First-principles data

[r2SCAN meta-GGA] hexagonal Ti2AlC (P63/mmc), one He atom captured by the C monovacancy, He adjacent to 3 Ti (remark: not checked against measurements): ZPE-uncorrected E_bind(He_i–vacancy) with attraction taken as positive = 0.17 eV, interstitial He–vacancy binding energy including zero-point energy (positive = attractive) = 0.15 eV
[r2SCAN meta-GGA] α-Al2O3, substitutional lanthanum on the aluminum site paired with substitutional lanthanum on the aluminum site, q = 0: QTAIM charge of a single O atom 4.2 Å away from the defect centre = -1.62 e, QTAIM charge of a single O atom 4.4 Å away from the defect centre = -1.67 e, QTAIM charge of a single Al atom 5.1 Å away from the defect centre = 2.51 e
[binary-encounter-Bethe (BEB) theory on Hartree-Fock orbitals with an ωB97M-V threshold] gaseous SiCpH, name: (cyclopentadienyl)hydridosilicon (remark: this method missed its lab check): maximum total electron ionization cross section σ_max = 15.0 Å²
[harmonic transition-state theory on r²SCAN+rVV10//rev-vdW-DF2] chd* → cyclo[CH2CHCHCHCHCH]* + H* on Ru(0001) with 5.9 CH3 nm⁻² preadsorbed, 1.02 nm² cell, chd: 1,3-cyclohexadiene (remark: the same calculation in rev-vdW-DF2 missed its lab check on clean surfaces' barriers; any barrier to entering the layer is left out; may be too fast, as any rise to the separated fragments isn't counted): log10 of the reactive sticking probability at 300 °C, assuming no blocking by the layer = 0.0
[ωB97X-D3(BJ)] gas-phase oxidative addition of HCl to IrH(PF3)3 to form IrH2Cl(PF3)3: change in entropy from reactants to products at 298 K and 1 bar = -153.5 J/(mol K), ΔZPVE from reactants to products = 11.7 kJ/mol
[rev-vdW-DF2] α-cristobalite SiO2(101) surface with 4.9 single silanol groups per nm², band of the O-H stretch of hydrogen-bonded OH bonded to In and Si (one mode per cell) at the reacting site after the step In-O-H* + HfCl4 → In-O-HfCl3* + HCl (earlier: InMe3 binds at O-H and loses Me as CH4, then H2O replaces the grafted group's Me with OH, releasing CH4 (twice)), in-plane cell area of 1.6 nm² (remark: such values missed their lab check in r2SCAN+rVV10; the product may have lower forms): vibrational frequency in the harmonic approximation = 3095 cm^-1
[r²SCAN molecular dynamics] hydroxylated monoclinic HfO2(001), with 7.6 bridging OH per nm², then modified (added HF: 0.9 per nm²), recoil ejection of HfF from the surface, outward normal recoil of the entire HfF group, E = 18.02 eV (6 Hf-O bonds to the substrate, Hf depth 1.90 Å from the topmost atom), 1.06 nm² lateral cell, 0 K, 1 trajectory, ejected fragment = kicked atoms + ligands carried along − any that split off (remark: may be off, as the trajectory didn't conserve energy well): restoring (binding) force on the ejecting fragment at 276.21 fs = 0.66 eV/Å
[HSE06 hybrid DFT] interstitial O near the monoclinic HfO2(001)/amorphous SiO2 interface, site in a-SiO2 at 0.1 Å from interface no. 2, coordinated by 2 Si in the 0 state and by 2 Si in the -2 state (remark: one site in one model; a metastable level; includes a wider rearrangement of the stack; the defect moves or rebonds away from this site; its depth differs with its charge; this method missed its lab check): E(-1/-2) − Ev, m-HfO2 = 0.21 eV, depth of the (-1/-2) transition level below the m-HfO2 conduction-band edge = 5.47 eV, thermodynamic transition level ε(-1/-2) relative to the valence band maximum of amorphous SiO2 = 0.82 eV, E_CBM(a-SiO2) − ε(-1/-2) = 6.66 eV
[r2SCAN meta-GGA] α-In2Se3-type monolayer of AlInS3 (S-Al-S-In-S from the bottom), a polar AbBaC stacking with its lattice relaxed independently, compared with the polar form whose tetrahedral metal is at the bottom (remark: not checked against measurements): E − E_polar = -5.21 meV per 5-atom cell
[DLPNO-CCSD(T)/CBS//B3LYP-D4 plus ωB97M-V/SMD solvation] aqueous hydrolysis of the Si-O bond of the silicon cluster model Si(SiH3)3-OH, pure water, 3 explicit water molecules added, via the associative pathway (remark: this method missed its lab check): complexation free energy at 25 °C (reactant complex minus separated reactants) = 14.7 kJ/mol, activation free energy ΔG‡ from the isolated reactants to TS1 at 25 °C (H transfer with formation of the Si-O bond) = 115.7 kJ/mol, free energy ΔG of the reaction intermediate referenced to infinitely separated reactants (adduct, 25 °C) = 111.4 kJ/mol, ΔG‡ of TS2 (Si–O scission with 2 H transfers, 25 °C) measured from the separated reactants = 111.9 kJ/mol, relative free energy of the product complex (PC) at 25 °C, with the sum of the isolated reactants set to zero = 15.3 kJ/mol
[PBEsol on HSE06 geometries] C (Fd-3m), Be on C's site next to Mg on C's site, charge 0, spin 1, about C3v symmetry, nucleus: C with 4 C at 1.54 to 1.55 Å, 2.52 Å from the atom with the most spin, mean of 3 alike: A_iso(¹³C) = 2.38 MHz, dipolar ¹³C hyperfine coupling constant T (A∥ = a_iso + 2T) = -0.58 MHz, N↑ − N↓ in the atom's Voronoi cell = 0.010 electrons
[r2SCAN meta-GGA] amorphous In-Ga-Zn oxide (In:Ga:Zn = 1:3:2), In atom (neighbours O at 2.04, 2.15, 2.18, 2.20, 2.24 and 2.36 Å; nearest metal Ga at 2.92 Å; 3.67 Å from the defect) at an O vacancy (charge +1; the missing O was bonded to 3 Ga; nearest metals Ga at 2.1 Å, Ga at 2.5 Å, Ga at 2.6 Å, Zn at 2.7 Å and Ga at 3.5 Å) (remark: not checked against measurements; a learned potential made the glass; this method's Ga and In couplings were 30 to 70% too small in two measured radicals; the isotropic part lacks core polarization; this form is never the stable one in HSE06): ¹¹⁵In isotropic hyperfine coupling constant = 63.3 MHz, principal ¹¹⁵In hyperfine coupling constant of least magnitude = 60.9 MHz, ¹¹⁵In hyperfine coupling tensor principal component (intermediate in magnitude) = 61.4 MHz, principal ¹¹⁵In hyperfine coupling constant of greatest magnitude = 67.6 MHz
[RPBE//r²SCAN+rVV10] initially unpassivated molybdenum (211) surface with sulfur adsorbed to an areal density of 2.1 atoms/nm², surface area of 0.97 nm² per cell (remark: r2SCAN+rVV10 missed its lab check on level shifts; r2SCAN+rVV10's magnetism here may be an artefact): work function Φ = 4.09 eV, work-function difference, modified minus unmodified surface = 0.16 eV
[rev-vdW-DF2] (0001)-oriented β-Si3N4 with 6.0 NH2 and 6.0 NH surface species per nm², band of the symmetric N-H stretch of weakly hydrogen-bonded NH2 bonded to Hf and Si (the lower in wavenumber of 2 such; one mode per cell) at the reacting site after the step N-HfCl2(NH2)* + NH3 → N-HfCl(NH2)2* + HCl (earlier: HfCl4 binds at N-H and loses Cl as HCl, then NH3 replaces the grafted group's Cl with NH2, releasing HCl), in-plane cell area of 1.5 nm² (remark: not checked against measurements; the product may have lower forms): infrared intensity per cell for polarization perpendicular to the surface = 24 km/mol
[r²SCAN+rVV10//rev-vdW-DF2] reaction Ti(CH3CH(CH3)O)(CH3C(CH3)O)* → Ti(CH3CH(CH3)O)* + CH3C(CH3)O* on Si/Ti-terminated Ti5Si3(0001) (remark: the same calculation in rev-vdW-DF2 missed its lab check; run without spin, with rev-vdW-DF2's change with spin added; the program warned about an electronic state; the saddle has no imaginary mode on a rigid slab): Ea from the adsorbed reactant = 0.54 eV
[PBEsol on HSE06 geometries] wurtzite GaN, substitutional indium on the gallium site paired with substitutional calcium on the gallium site, charge 0, spin 1/2, about C1 symmetry, nucleus: Ga with 4 N at 1.92 to 1.95 Å, 1.95 Å from the atom with the most spin: e²qQ/h for ⁶⁹Ga = 13.2 MHz, N↑ − N↓ in the atom's Voronoi cell = -0.002 electrons
[RPBE] Hf at the coincidence interface of Mo(110) with Ru(0001), one solute atom per 1.05 nm², matched at 15:16 surface cells, rotated by 24.7°, Ru strained by 3% and 0.9% (remark: the same calculation in r2SCAN missed its lab check; an idealized interface, with no sites tried inside the Ru): Δ(2γ_int) per solute atom in the Rice-Wang model, solute on the Ru fracture surface (negative = embrittling) = 0.13 eV
[rev-vdW-DF2] Ni(CH2CHCH) adspecies on the Al termination of Ni2Al3(10-11): shortest adsorbate-to-substrate Ni–Al bond distance = 2.29 angstrom, shortest adsorbate-to-substrate C–Al bond distance = 2.08 angstrom, intra-adsorbate Ni–C bond length = 1.99 angstrom, intra-adsorbate C–H bond length = 1.10 angstrom, maximum C-C bond length within the adsorbate = 1.47 angstrom
[r2SCAN meta-GGA] Mn-doped InGaZnO4 (R3m, 11.1% of In sites substituted, 1.4×10²¹ cm⁻³), crystalline, Ga and Zn in distinct layers, ordered neutral dopants, lattice constants fixed at pristine r2SCAN values, SOC neglected (remark: not checked against measurements): calculated undoped band-gap energy Eg0 = 1.749 eV
[HSE06-D3(BJ)//r²SCAN+rVV10] clean Si(001)-2×1, reaction SnH4(g) → SnH3* + H* (dissociative adsorption) at the two atoms of one dimer (bare Ge and bare Ge), 2.36 nm² cell (remark: r2SCAN+rVV10 missed its lab check on barriers): activation barrier relative to the adsorbed state = 0.33 eV
[PBEsol at r²SCAN's lattice] cubic Y2O3, substitutional nitrogen on the oxygen site paired with substitutional germanium on the yttrium site, charge +1, C1 symmetry, local vibrational mode: the 3rd highest of 4 (remark: its lab check passed, but had no case like this; may lie within the host's longitudinal optical band): vibrational frequency in the harmonic approximation = 610 cm^-1
[PBEsol on HSE06 geometries] Si-I, substitutional zinc impurity paired with a substitutional bismuth impurity, charge 0, spin 1/2, about Cs symmetry, nucleus: Bi with 3 Si at 2.61 to 2.63 Å and 1 Zn at 2.66 Å, part of the defect, 3.82 Å from the atom with the most spin (remark: probably depends on the cell's size): N↑ − N↓ in the atom's Voronoi cell = 0.010 electrons
[r2SCAN meta-GGA] interstitial Nb in amorphous Ta4N, geometry-optimized from the largest cavities, site average (remark: not checked against measurements; a learned potential made the glass): heat of solution relative to bulk Nb = 0.07 eV
[r2SCAN meta-GGA] α-Ga2O3:Zr (R-3c) with 1.56% of Ga replaced by Zr (6.5 × 10^20 cm^-3), periodic array of neutral dopants, at the undoped r2SCAN lattice, site symmetry 3 (remark: not checked against measurements): mean nearest-neighbour distance of zirconium = 2.082 angstrom, min. NN distance of Zr = 2.003 angstrom, longest bond length around Zr = 2.160 angstrom, displacement of the Zr atom from its ideal lattice site = 0.06 angstrom, average first-shell distance around the replaced atom in the undoped lattice = 1.999 angstrom